Calculated properties

Compound	Space group	System	Method	Remark	Result
h-BN	-	Ce dopant on a B site (CeB)	DFT-HSE06	-	minimum Ce–N interatomic distance in charge state +1 2.07 Å; displacement of Ce from the lattice site in charge state +1 1.08 Å; minimum Ce–N interatomic distance in charge state 0 2.18 Å; displacement of Ce from the lattice site in charge state 0 1.09 Å; minimum Ce–N interatomic distance in charge state -1 2.23 Å; displacement of Ce from the lattice site in charge state -1 1.18 Å
gas-phase DEA reaction e⁻ + CrI → Cr⁻ + I	-	-	ωB97M-V//ωB97X-D3(BJ)	not checked against measurements; includes a large, rough spin-orbit shift	thermodynamic energy threshold E_thr at 0 K 2.08 eV
gas-phase DEA channel BCl2(NSi2H6) + e⁻ → BCl2⁻ + NSi2H6	-	-	B2GP-PLYP-D3(BJ)//ωB97X-D3(BJ)	not checked against measurements	thermodynamic energy threshold E_thr at 0 K 4.63 eV
ion-pair process e⁻ + SnF2(NH2)2 → [SnF2(NH2)]⁻ + [NH2]⁺ + e⁻ (gas phase)	-	-	ωB97M-V//ωB97X-D3(BJ)	not checked against measurements	thermodynamic energy threshold E_thr at 0 K 10.96 eV
indium nitride (InN)	P63mc, #186	threading mixed dislocation (TMD), Burgers vector 1/3⟨11-23⟩, line along [0001], glide plane (1-100), core structure: 5/7 ring, dipole array with cores 21 Å apart	HSE06 on r2SCAN geometries	not checked against measurements; the cell has little or no gap, so it may not be converged; an electronic state is unsure	E/L (core + elastic) 2.856 eV/Å
unsupported c-ZrO2(111) film (P-43m, 2 cation layers)	-	bare surfaces	HSE06 on r2SCAN+rVV10 geometries	not checked against measurements; the film left that phase as it relaxed, and what it became depends on the search; the k-mesh can miss a band edge	ionization energy averaged over both surfaces 7.84 eV; electron affinity χ (two-surface average) 2.35 eV; computed bandgap energy (counting any surface states) 5.5 eV
the reactant complex of the gas-phase reaction CH3C(O)OH + SiF(OSiH3)3 → HF + Si(OSiH3)3(OC(O)(CH3))	-	singlet; second reactant: a molecular model of a fluoride; surface modeled: silica	r2SCAN-D4//ωB97X-D3(BJ)	not checked against measurements	enthalpy at 298 K with respect to the infinitely separated reactants -39.2 kJ mol⁻¹
an adlayer of Al(CH3) on Ru(0001)	-	1.02 nm² cell	RPBE//rev-vdW-DF2	not checked against measurements; lies above a mixture of thinner and denser layers in rev-vdW-DF2	average formation energy per adsorbate at a coverage of 2.9 nm⁻², relative to bulk Al and gas-phase CH4 and H2 -0.73 eV; average formation energy per adsorbate at a coverage of 3.9 nm⁻², relative to bulk Al and gas-phase CH4 and H2 -0.77 eV
yttrium aluminum garnet (Y3Al5O12)	-	Zn dopant on an Al site (ZnAl), Wyckoff 24d, CN = 4 (O), d_avg = 1.77 Å	DD-RSH-CAM	the host's gap may be too wide; this method missed its lab check	acceptor level (0/−1) above E_v 2.15 eV; acceptor level (0/−1) below E_c 5.94 eV
gaseous Nb(NEt2)2	-	name: bis(diethylamido)niobium	r2SCAN-D4//ωB97X-D3(BJ)	the doublet is spin-contaminated, so the true gap may differ much	electronic energy of the doublet relative to the quartet 0.45 eV
OH⁻ attack on an In(OH)2(H2O)-SbH2 cluster representing InSb with In–Sb bond rupture in aqueous medium	-	3 extra explicit H2O, [etchant] = 1 M, hydrolysis pathway	ωB97M-V/C-PCM//B3LYP-D4	this method missed its lab check; the change with temperature is unreliable; the metal has fewer neighbors than in many solids, so may react far more easily than its film; the metal may hold too few waters; ωB97M-V's barriers on metals are below measured ones	decadic logarithm of the Eyring–Polanyi rate per bond in s⁻¹ at 80 °C with etchant at 1 mol dm⁻³ -4.8
fluorinated monoclinic HfO2(-111), with 18.3 F per nm²	-	surface F atom (bonded to 2 Hf; 0.4 Å below the adsorbate-free surface's top heavy atom; one of 2 alike) beside intact adsorbed aniline, coverage 0.76 per nm²	r2SCAN+rVV10	the surface is metastable, as it has a lower form; a bond of the surface opens	F-Hf bond length (min) 1.98 Å; maximum bond distance r_max(F–Hf) 2.43 Å
gas-phase NH2⁺ formation via e⁻ + AlF2(NH2) → AlF2 + NH2⁺ + 2e⁻	-	-	ωB97M-V//ωB97X-D3(BJ)	not checked against measurements	thermodynamic energy threshold E_thr at 0 K 15.78 eV
adsorbed Al(CH3)3Cl on Al/Ni-terminated NiAl(110)	-	-	rev-vdW-DF2	-	nearest-neighbour C_ads–Al_surf distance 2.10 Å; nearest-neighbour Cl_ads–Al_surf distance 2.54 Å; maximum Al–C bond distance in the adsorbate 2.31 Å; length of the Al–Cl bond in the adsorbed state 2.29 Å
rock-salt MgO	-	H–vacancy complex (H(i)–V(Mg)), -1 charge state, point group C4v	DFT-r2SCAN	-	H-O bond distance at the defect site 0.983 Å; H...O separation between the hydrogen of the defect and the closest acceptor it points towards 2.44 Å; total spin magnetic moment 0 μB
gas-phase dissociation GaMe(NH2) → GaMe + NH2	-	-	r2SCAN-D4//ωB97X-D3(BJ)	not checked against measurements	bond dissociation energy (BDE) at 0 K 2.18 eV